- HfTaNbC3 in Imm2, (010) surface, 4.5 Å film: PBEsol electronic DOS in a window of about ±0.2 eV centered on the Fermi energy 0.388 states/eV per atom
- Na₂ClBr in No. 166: PBE computed width of the largest electronic gap close to EF 4.550 eV, computed gap between the highest occupied and lowest unoccupied levels 4.550 eV
- Au3In in Pmmn, (100) surface, 9.4 Å film: SevenNet-0 (machine-learned potential) surface energy 0.45 J/m2
- PdSeS in Pca21, (100) surface, 11.6 Å film: WC workfunction 4.75 eV